Calculated properties

Task: estimate the PBEsol ΔSCF on r2SCAN+rVV10 geometries result for a Xe atom (no bond to the surface) of reacted XeF2 (split into Xe (with no bond to the surface) and 2 × F (on Si)) on F–Si(100)(2×1) with one Si–F bond per dimer atom (coverage 0.85 per nm²) (remark: not checked against measurements; other products may be lower).
Answer: core-level Xe 3d5/2 binding-energy shift (relative to Xe bonded to 2 F in gaseous XeF2) -3.95 eV

Task: estimate the PBEsol ΔSCF on r2SCAN+rVV10 geometries result for a Xe atom (no bond to the surface) of reacted XeF2 (split into Xe (with no bond to the surface) and 2 × F (on Al)) on am-Al2O3 with a surface F concentration of 7.2 at./nm² (coverage 0.90 per nm²) (remark: not checked against measurements; one small patch, and a learned potential made the glass; the surface is metastable, as it has a lower form; other products may be lower).
Answer: core-level Xe 3d5/2 binding-energy shift (relative to Xe bonded to 2 F in gaseous XeF2) -3.67 eV

Q: What does PBEsol ΔSCF on r2SCAN+rVV10 geometries give for a Xe atom (in FXe; bonded to F, and to C of the surface) of reacted XeF2 (split into CH3FXe (with CH3 from the slab, with no bond to the surface) and F (on Si)) on α-cristobalite SiO2(101) surface with 4.9 Si-CH3 groups per nm² (coverage 0.61 per nm²) (remark: not checked against measurements; other products may be lower)?
A: The core-level Xe 3d5/2 binding-energy shift (relative to Xe bonded to 2 F in gaseous XeF2) is -2.78 eV.

Task: estimate the HSE06 ΔSCF on r2SCAN+rVV10 geometries result for a Xe atom (bonded to Zr of the surface) of reacted XeF2 (split into Xe (on Zr) and 2 × F (on Zr)) on clean monoclinic ZrO2(-111) surface (coverage 0.75 per nm²) (remark: not checked against measurements; other products may be lower).
Answer: core-level Xe 3d5/2 binding-energy shift (relative to Xe bonded to 2 F in gaseous XeF2) -4.13 eV